{"compound": "BaS", "system": "(110) slab, about 11 Å thick", "method": "GGA-PBEsol", "EA [eV]": 2.16}
{"compound": "AgInTe2", "space_group": "I-42d", "system": "(110) surface, 6.7 Å film", "method": "HSE06@PBE", "EA [eV]": 4.33}
{"compound": "ZnSnSb2", "space_group": "I-42d", "system": "(110) surface, 4.4 Å film", "method": "DFT-LDA", "EA [eV]": 4.52}
{"compound": "SSeW", "space_group": "R3m", "system": "nanosheet, 3 layers", "method": "GGA-PBEsol", "remark": "doubtful", "EA [eV]": 5.58}
{"compound": "(11-20)-oriented ordered Cd0.5Zn0.5S surface", "space_group": "P3m1", "system": "7.9 Å film", "method": "PBE+D3", "EA [eV]": 3.89}
{"compound": "ordered AlTe0.5Se0.25S0.25", "system": "nanosheet", "method": "r²SCAN", "remark": "doubtful", "EA [eV]": 3.68}
{"compound": "MgCdI4", "space_group": "C2/m", "system": "sheet, 4 layers", "method": "rVV10", "EA [eV]": 4.16}
{"compound": "(110)-oriented ordered Ge0.5Si0.5O2 surface", "space_group": "I4_1md", "system": "6.5 Å film", "method": "PBE0", "EA [eV]": 4.54}
{"compound": "AlN", "space_group": "F-43m", "system": "(110) surface, 6.2 Å film", "method": "PBE+D3", "EA [eV]": 3.24, "experimental value": "AlN (wurtzite, P63mc): electron affinity 1.9 eV (298 K)"}
{"compound": "InGaS3", "space_group": "R3c", "system": "(11-20) surface, 6.4 Å film", "method": "r²SCAN+D3(BJ)", "EA [eV]": 4.86}
{"compound": "ordered Al0.75Ga0.25Te0.5Se0.25S0.25", "system": "nanosheet", "method": "PBE0@PBE", "remark": "doubtful", "EA [eV]": 3.35}
{"compound": "(100)-oriented F2HNa3 surface", "space_group": "C2/m", "system": "15.1 Å film", "method": "GGA-PBEsol", "EA [eV]": 0.86}
{"compound": "F2H4N2Sn", "space_group": "C2/m", "system": "nanosheet, 1 layer", "method": "vdW-DF-C09", "EA [eV]": 2.29}
{"compound": "(11-20)-oriented CIn2Te surface", "space_group": "R3m", "system": "7.9 Å film", "method": "PBEsol+D3(BJ)", "EA [eV]": 4.06}
{"compound": "(11-20)-oriented AlH3 surface", "space_group": "R-3c", "system": "11.2 Å film", "method": "GGA-PBE", "EA [eV]": 4.86}
{"compound": "skippenite (Bi2Se2Te)", "space_group": "R-3m", "system": "nanosheet, 1 layer", "method": "HSE06@PBE", "EA [eV]": 4.55}
{"compound": "CsNaCl2", "space_group": "R-3m", "system": "(11-20) surface, 8.9 Å film", "method": "HSE06@PBE", "EA [eV]": 1.20}
{"compound": "InGaAsBi", "space_group": "R3m", "system": "(11-20) surface, 4.4 Å film", "method": "r²SCAN", "EA [eV]": 3.59}
{"compound": "(100)-oriented ordered Mg0.2Cd0.2Zn0.6Se surface", "space_group": "Imm2", "system": "4.1 Å film", "method": "HSEsol", "EA [eV]": 3.26}
{"compound": "InSe", "system": "Zn-on-In substitution (Zn_In) in a sheet, 1 in 24", "method": "r²SCAN", "remark": "doubtful", "EA [eV]": 5.49}
{"compound": "(100)-oriented O2TeY2 surface", "space_group": "I4/mmm", "system": "3.9 Å film", "method": "GGA-PBEsol", "EA [eV]": 3.20}
{"compound": "GeSi2C2Sn", "space_group": "P3m1", "system": "(11-20) surface, 3.5 Å film", "method": "GGA-PBE", "EA [eV]": 4.01}
{"compound": "(010)-oriented ordered In0.2Al0.8P0.6As0.4 surface", "space_group": "Cm", "system": "6.0 Å film", "method": "HSE", "EA [eV]": 4.74}
{"compound": "Mg2CaCl6", "space_group": "C2/m", "system": "sheet, 1 layer", "method": "r²SCAN+D3(BJ)", "EA [eV]": 2.40}
{"compound": "Mg4CdSe5", "space_group": "R3m", "system": "(11-20) surface, 8.5 Å film", "method": "LAK", "EA [eV]": 3.49}
{"compound": "Ge5MgO6", "system": "nanosheet", "method": "GGA-PBEsol", "remark": "doubtful", "EA [eV]": 3.29}
{"compound": "(001)-oriented cubic RuTe2 surface", "system": "6.5 Å film", "method": "PBE0@PBE", "EA [eV]": 4.08}
{"compound": "(010)-oriented AgAlSSe surface", "space_group": "Cc", "system": "4.2 Å film", "method": "PBE+D3(BJ)", "EA [eV]": 3.49}
{"compound": "(100)-oriented t-O2Zr surface", "system": "5.4 Å film", "method": "GGA-PBEsol", "EA [eV]": 2.16, "experimental value": "O2Zr (phase not stated): electron affinity 2.5 eV"}
{"compound": "1T-HfSe2", "system": "nanosheet, 5 layers", "method": "PBE+D3(BJ)", "EA [eV]": 5.10}
{"compound": "(11-20)-oriented ordered In0.5Ga0.5Sb surface", "space_group": "P3m1", "system": "4.5 Å film", "method": "HSE", "EA [eV]": 3.55}
{"compound": "In3TeSeS", "space_group": "Cm", "system": "sheet, 1 layer", "method": "HSE", "remark": "doubtful", "EA [eV]": 3.98}